RhSbS3, Ir-on-Rh substitution in a sheet, site fraction 1/8 by HSE06+SOC => electron affinity 4.48 eV
(1 0 0) InGaAl3P5 surface (#44), d_slab = 7.8 Å by SCAN+rVV10 => electron affinity 4.21 eV
LiMgCl2Br (P21/m), (001) surface, 9.0 Å film by AM05 => electron affinity 2.73 eV
(1 0 0) K2NaTiOF5 surface (#107), d_slab = 5.9 Å by GGA-PBEsol => electron affinity 2.22 eV
(0 1 0) NaSnF2Cl surface (#11), d_slab = 9.9 Å by GGA-PBEsol => electron affinity 1.98 eV
(1 0 1) KTlSe2 surface (#140), d_slab = 13.2 Å by WC => electron affinity 3.67 eV
(1 1 0) HgZnSSe surface (#17), d_slab = 12.2 Å by r²SCAN => electron affinity 4.45 eV
(1 0 0) K2NaScF6 surface (#87), d_slab = 8.9 Å by HSE12s => electron affinity 1.46 eV
CsTaSBr4 (C2), (100) surface, 5.6 Å film by SCAN+rVV10 => electron affinity 4.47 eV
(0 0 1) CsC2N5 surface (#15), d_slab = 12.0 Å by r2SCAN+SOC => electron affinity 2.06 eV
RhPoBr, neutral Rh-site vacancy in a sheet, cell size N_atoms = 36 by r²SCAN (remark: doubtful) => electron affinity 4.56 eV
(1 0 0) CaTl2Br4 surface (#12), d_slab = 12.2 Å by HSE06 => electron affinity 2.48 eV
niobyl arsenate (NbAsO5) (#85), (1 0 0) facet, d_slab = 13.2 Å by r2SCAN+D3(BJ)-ATM+SOC => electron affinity 5.17 eV
(1 1 1) Cs2PoAt6 surface (#225), d_slab = 6.9 Å by r²SCAN => electron affinity 4.08 eV
(1 0 0) CdHg4S2Se3 surface (#119), d_slab = 6.4 Å by r²SCAN => electron affinity 4.54 eV
(11-20) CsRbHCl surface (#160), d_slab = 9.1 Å by r²SCAN => electron affinity 0.45 eV
(11-20) SrZnBiH surface (#156), d_slab = 6.7 Å by GGA-PBEsol => electron affinity 3.05 eV
BaVS3 (C2221), (110) surface, 17.2 Å film by r²SCAN => electron affinity 3.28 eV
SnHg3Se4 (Pmn21), (010) surface, 15.0 Å film by HISS+SOC => electron affinity 3.64 eV
(1 0 0) Ca4FeO5 surface (#87), d_slab = 14.7 Å by MS-B86bl => electron affinity 1.30 eV
(1 1 0) Rb2KOCl surface (#63), d_slab = 7.9 Å by optPBE-vdW => electron affinity 1.74 eV
(11-20) La2RuAlO6 surface (#148), d_slab = 8.3 Å by r2SCAN+D3(BJ)-ATM => electron affinity 3.89 eV
ordered AuBr0.5I0.5, 2D form by MS2 (remark: doubtful) => electron affinity 2.88 eV
W2Mo3S6Se4 (#8), 2D form, 1 layer thick by rVV10 => electron affinity 4.17 eV